Formula & Space group & Theory & Largest local spin magnetic moment μ_spin [μ_B] \\
\hline
CaMnO2 & I41/amd & r²SCAN & 4.274 \\